Formula  Space group  Case  Method  Result  expt.
C15 HfW2  Fd-3m  (110) surface  r²SCAN  surface energy per unit area 3.3 J m⁻²  -
cubic VSrO<sub>3</sub>(210) slab  -  -  r²SCAN  surface energy per unit area 1.2 J m⁻²  -
ScAlO3  R-3  -  DD-RSH-CAM  calculated bandgap energy 8.1 eV  -
rhombohedral Y<sub>3</sub>LiTe<sub>4</sub>  R-3m, No. 166  -  r2SCAN+rVV10, for the best-conducting or the mean polarisation  lowest plasmon energy (best-conducting or mean polarization) 1.55 eV  -
monoclinic RuAsP  P2/m, No. 10  -  HSE06  calculated bandgap energy 0.7 eV  RuAsP (phase not stated): band gap 0.8 eV
Ba2ZrS4  I4/mmm  -  r2SCAN+rVV10  G-modulus 32 GPa; elastic modulus (E) 82 GPa  -
cubic AlSr<sub>2</sub>SbO<sub>6</sub>  Fm-3m, No. 225  -  HSE06  heat of formation -2.6 eV/atom  -
normal spinel magnesium indium sulfide  -  -  a model fitted to full electron-phonon transport (PBEsol, on bands fitted to HSE06's, with spin-orbit coupling)  optimised power factor S²σ for hole doping (directional mean, model calibrated on full matrix elements) 11 μW/(cm K²)  -
monoclinic Ga<sub>2</sub>Mn<sub>3</sub>O<sub>8</sub>  C2/m, No. 12  -  Meep, on r2SCAN+U with the gap of HSE06  248 nm extinction ratio as a wire-grid polarizer 14.0 dB; optical transmission through the wire-grid polarizer (WGP) at 248 nm 62 %  -
orthorhombic Be<sub>2</sub>MgSe<sub>3</sub>  Cmc2<sub>1</sub>, No. 36  -  a calculation of effective masses (r2SCAN on HSE06's structure, without spin-orbit coupling)  electron density-of-states effective mass 1.54 m_0; m*<sub>DOS</sub>,h 1.49 m_0; avg. m<sub>h</sub>* 1.07 m_0; minimum energy separation to the next conduction band for states near the CBM 0.08 eV; electron effective mass in the lightest direction 0.36 m_0; maximum directional electron effective mass 0.90 m_0  -
hexagonal Sc<sub>2</sub>SbP(10-10) slab  P6<sub>3</sub>/mmc, No. 194  -  r²SCAN  surface energy per unit area 0.9 J m⁻²  -
Zn2Sn2SbAs3  C2  (210) surface  r2SCAN+rVV10  surface energy per unit area 0.8 J m⁻²  -